DFT results

formula & space group & case & method & remark & highest phonon wavenumber at q = 0 (without LO–TO splitting) [cm⁻¹] \\
\hline
Al$_{3}$InSb$_{2}$As$_{2}$ & Cm & under biaxial strain of -1.6% in the (010) plane & PET-MAD-S 1.6+D3(BJ) (machine-learned potential) & without LO-TO splitting & 373 \\
ZrTi$_{4}$VN$_{6}$ (zirconium titanium vanadium nitride) & R3 & - & PBEsol & without LO-TO splitting & 717 \\